Formula	Symmetry	System	Functional	Substitution energy [eV]
tetragonal ordered Cs₀.₅Rb₀.₅Cl	P4/mmm	Sr_Rb center, +2% (001) epitaxial strain, dopant fraction 1/8	SevenNet-l3i5 (machine-learned potential)	-1.50